a-HfO$_{2}$ (6.7 OH/nm²), reaction O-[C4H12NSi]* + Hf(OiPr)4 → O-Hf(OiPr)3* + [C4H12NSi]OiPr (Hf(OiPr)4 = tetraisopropoxohafnium) at a full inhibitor layer of bis(dimethylamino)dimethylsilane (bound by SiMe2(NMe2)2 + H* → SiC4H12N* + C2H7N; 1.7 per nm²), less one molecule per cell,, 1.19 nm² cell by rev-vdW-DF2//r2SCAN+rVV10 (remark: not checked against measurements; one patch of a glass that a learned potential made) → transition-state energy (relative to the separated reactants) -0.03 eV, reaction energy (from the separated reactants to the adsorbed products) -0.93 eV, reaction energy (from the separated reactants to the separated products) -0.09 eV